We ran HSE12 on TlNbO3 (R3m) and found that its softest optical mode frequency at q = 0 (negative if unstable) is 106.3 cm⁻¹.
When MgMnPt<sub>2</sub> (Cmmm) is calculated with DFT-r2SCAN, the theoretical density is 12.78 g/cc, the average nearest-neighbor distance is 2.707 Å and the mean nearest-neighbour (NN) distance of manganese for a coordination number of 12 is 2.783 Å.
We ran PET-MAD-S 1.6 (machine-learned potential) on Fr2AgGaF6 (Fm-3m) (-1.5% biaxial strain in the (111) plane) and found that its volume per atom is 18 Å³/atom.
We ran PET-MAD-S 1.6 (machine-learned potential) on TiIrGe (F-43m) and found that its B<sub>0</sub> is 150 GPa.
When In2SbAlP3As (Pm) is calculated with DFT-HSE06, the average DOS within approximately ±0.4 eV of the Fermi level is 0.057 states/eV per atom and the Γ-point frequency of the computational cell's topmost phonon branch is 442.4 cm⁻¹.
We ran HSE06+D3(BJ) on IrTeI (P3m1) (remark: doubtful: it relaxed to a cell whose proportions differ from the given one's by over 8%) and found that its calculated direct gap E<sub>g</sub>,dir is 1.386 eV and its hole effective mass (harmonic mean over directions) is 0.355 m_e.
We ran PET-OMat-S (machine-learned potential) on Ta<sub>3</sub>W<sub>2</sub>V (P4/mmm) and found that its ΔH<sub>f</sub> is 0.0 eV atom⁻¹.
We ran SevenNet-l3i5 (machine-learned potential) on Fe2Co3Ge (P-3m1) (remark: without LO-TO splitting) and found that its maximum zone-center phonon frequency (no LO-TO splitting) is 262 cm⁻¹.
When LaYCN2O2 (P3m1) is calculated with DFT-HSE06, the volume per atom is 15 Å³/atom.
When NbTa2C2 (R-3m) is calculated with PBEsol+DMFT, the largest paramagnetic-state d-shell local moment at long times is 0.042 μB, the largest instantaneous d-shell magnetic moment is 1.661 μB and the quasi-particle mass in units of the bare band mass is 1.013.
When Au<sub>2</sub>Al (I4/mcm) (on the lattice of Au2In) is calculated with DFT-HSE06 (remark: doubtful), the average DOS within approximately ±0.2 eV of the Fermi level is 0.271 states/eV per atom.
When Mo<sub>2</sub>Ru<sub>3</sub>Ni (P-6m2) is calculated with DFT-PBEsol, the softest optical mode frequency at q = 0 (negative if unstable) is 68.09 cm⁻¹.
When FeB-type hafnium monosilicide (+1.12% shear strain between [010] and [100]) is calculated with DFT-HSE06, the calculated bandgap energy is 0.0 eV.
When Ca2Pt5AuAl4 (Cmmm) (+1.5% uniaxial strain along [001]) is calculated with r²SCAN-L, the tension-positive uniaxial stress is 3.089 GPa.
When LiIBr2 (P63/mmc) (-2% uniaxial strain along [1-100]) is calculated with revPBE0, the calculated direct gap E<sub>g</sub>,dir is 2.456 eV.
When diniobium nitride (R-3m) (at 8 GPa) is calculated with DFT (LDA), the volume per atom is 13 Å³/atom.
We ran r²SCAN+SOC on CaAl2Ga4 (I4/mmm) (on the lattice of CaMg2Ga4) and found that its average DOS within approximately ±0.2 eV of the Fermi level is 0.422 states/eV per atom.
When RePt<sub>8</sub> (I4/mmm) is calculated with PET-OMat-S (machine-learned potential), the VRH shear modulus G is 76.53 GPa, the isotropic Young's modulus in the Voigt–Reuss–Hill (VRH) scheme is 208.3 GPa, the elastic stiffness constant C<sub>11</sub> is 348.3 GPa, the elastic stiffness constant C<sub>12</sub> is 181.7 GPa, the elastic stiffness constant C<sub>13</sub> is 214.1 GPa and the elastic stiffness constant C<sub>33</sub> is 326.6 GPa.
We ran DFT-r2SCAN on Cd<sub>2</sub>MgSTe<sub>2</sub> (Cm) and found that its softest optical mode frequency at q = 0 (negative if unstable) is 42.07 cm⁻¹, its κ<sub>l</sub>,avg (300 K) is 5.028 W/m-K and its average lattice thermal conductivity of the isotopically pure crystal at 300 K is 5.146 W/m-K.
We ran PET-MAD-S 1.6 (machine-learned potential) on Ti<sub>2</sub>NbC<sub>2</sub>Si (P-6m2) and found that its volume per atom is 12 Å³/atom.
When In3Al2As4Sb (Imm2) is calculated with PET-OMat-S (machine-learned potential), the softest optical mode frequency at q = 0 (negative if unstable) is 41.44 cm⁻¹.
When MgZn<sub>4</sub>SSe<sub>4</sub> (R3m) (at 4.5 GPa) is calculated with DFT-PBEsol, the calculated bandgap energy is 1.6 eV.
We ran optB88-vdW on BaGaSi (P-6m2) (on the lattice of BaCuSi) and found that its calculated bandgap energy is 0.0 eV.
When Ti<sub>5</sub>Al<sub>2</sub> (C2/m) (at 3 GPa) is calculated with DFT (LDA), the average DOS within approximately ±0.2 eV of the Fermi level is 1.001 states/eV per atom.